{"formula": "CuInP2S6-type CuSbP2Se6 monolayer", "case": "in a form with no polar shift, on its own relaxed lattice", "xc": "PBEsol", "remark": "not checked against measurements", "total energy minus that of the polar form [meV per 10-atom cell]": 41.12}